diamond cubic Si in Fd-3m, Cl interstitial neighboring a substitutional C dopant (Cl_i–C_Si), q = +1 / DFT-r2SCAN (remark: such values missed their lab check; one k-point can split like atoms by about 0.3 eV; the frozen core may make Si's shifts 10 to 20% too large) / initial-state Si 2p core-level binding energy shift relative to the pristine crystal for an atom 1.2 Å from the defect center 1.63 eV / initial-state Si 2p core-level binding energy shift relative to the pristine crystal for an atom 2.4 Å from the defect center 1.02 eV / initial-state Si 2p core-level binding energy shift relative to the pristine crystal for an atom 2.9 Å from the defect center 0.98 eV / initial-state Si 2p core-level binding energy shift relative to the pristine crystal for an atom 3.0 Å from the defect center 0.45 eV / initial-state Si 2p core-level shift (CLS, binding-energy scale) from the perfect lattice for one atom in the shell 3.3 Å from the defect center, ranked 3rd of the shell's 3 site classes by decreasing value 0.43 eV / initial-state Si 2p core-level shift (ΔBE) from pristine bulk for one atom in the shell 3.3 Å from the defect center, ranked 2nd of the shell's 3 site classes by decreasing value 0.88 eV
4H-SiC, O interstitial neighboring antisite Si on the C sublattice (O_i–Si_C), 4H polytype, +2 charge state, C site with 4 Si neighbors at 1.88–1.90 Å / DFT-r2SCAN (remark: such values missed their lab check; the frozen core may make Si's shifts 10 to 20% too large) / initial-state Si 2p core-level binding energy shift relative to the pristine crystal for an atom 0.9 Å from the defect center 0.86 eV / initial-state Si 2p core-level binding energy shift relative to the pristine crystal for an atom 1.9 Å from the defect center 1.80 eV / initial-state ΔEB(Si 2p), defective minus perfect crystal, for a single atom 2.4 Å from the defect centre (lower signed value of 2 site types there) 0.39 eV / Si 2p BE(defective) − BE(pristine), initial state only, single atom, higher-valued of 2 kinds of site at 2.4 Å from the defect centre 1.45 eV / initial-state Si 2p core-level binding energy shift relative to the pristine crystal for an atom 2.5 Å from the defect center 0.25 eV / initial-state ΔEB(Si 2p), defective minus perfect crystal, for a single atom 3.3 Å from the defect centre (lower signed value of 2 site types there) 0.92 eV